DFT results

GGA-PBEsol predicts that antiperovskite GaCr3N has a net magnetic moment μ of 0.00 μ_B/atom.